Simulation summary

In3Pd2 (space group P-3m1), Nb_Pd, 1 out of 12 by DFT-r2SCAN (remark: doubtful) -> ΔE_sub 2.47 eV
MgS4ScTi (space group Imma), neutral V_Mg, 28 atoms per supercell by BEEF-vdW -> near-Fermi-level density of states (DOS, window half-width ≈ 0.4 eV) 0.240 states/eV per atom, near-E_F spin polarization 63.24 %, net spin magnetisation per cell 1.999 Bohr magnetons, highest spin moment of any atom 0.455 Bohr magnetons
alpha-AlLiO2 by G0W0+BSE -> ground-state direct-exciton binding energy 0.672 eV, photon energy of the first optically allowed exciton resonance 8.601 eV, refractive index n at 589 nm with electron-hole interaction 1.735; vs experiment: AlLiO2 (orthorhombic, Pna21): refractive index = 1.615 (at 589 nm, greatest principal value)
ordered PbS0.125Se0.875 (space group Pmmm), neutral S_i, 32 atoms per supercell by DFT-HSE06 -> calculated largest E_g near the Fermi energy 0.778 eV, calculated HOMO-LUMO energy gap ΔE_HL 0.778 eV
Cd3S2Te (space group P63mc) by r²SCAN+rVV10 -> mean atomic volume 28.0 A^3/atom
Pb3S4Sn (space group Pm), neutral V_S (site 3 of 4), 32 atoms per supercell by r²SCAN0 -> calculated largest E_g near the Fermi energy 0.862 eV, calculated HOMO-LUMO energy gap ΔE_HL 0.862 eV
AcO3Sc (space group Imma), neutral Ac_Sc, supercell size: 30 atoms, reference: pure elements by DFT-PBEsol -> E_f 4.33 eV
orthorhombic SiS2 (space group Ibam) by mBEEF -> calculated largest E_g near the Fermi energy 3.405 eV, calculated HOMO-LUMO energy gap ΔE_HL 3.405 eV
ZrPt2Si2 (space group P4/nmm), neutral Zr interstitial, 40-atom cell, from the pure elements by optB88-vdW (remark: doubtful: it includes the strain energy of another functional's geometry) -> E_f 4.39 eV
(010)-oriented Ag5Cu surface (space group Amm2), 5.6-Å-thick slab by DFT-HSE06 -> work function Φ 4.10 eV
MgZnO2 (space group P2/m), neutral O vacancy (next to 1 Mg and 5 Zn), 32-atom cell by DFT-r2SCAN -> calculated largest E_g near the Fermi energy 1.900 eV, calculated HOMO-LUMO energy gap ΔE_HL 1.900 eV; vs experiment: Mg0.5Zn0.5O (alloy): band gap = 4.5 eV (film, metastable solid solution)
CrInO3 (space group R-3) by mBEEF -> magnetic moment per atom 0.60 μB per atom